Simulation summary

interstitial H at the interface between SiO<sub>2</sub> and Si<sub>0.75</sub>Ge<sub>0.25</sub>(110) strained to the Si lattice (z = 9.4 Å into Si<sub>0.75</sub>Ge<sub>0.25</sub> from interface 2, at charge +1 1 Ge and 1 Si neighbours, at charge -1 1 Si neighbours) was studied in TASK (remark: one site in one model; a metastable level in HSE06; includes a wider rearrangement of the stack; the same calculation in HSE06 missed its lab check), where its +1/0 trap level above the Si<sub>0.75</sub>Ge<sub>0.25</sub> valence band edge equals 0.50 eV.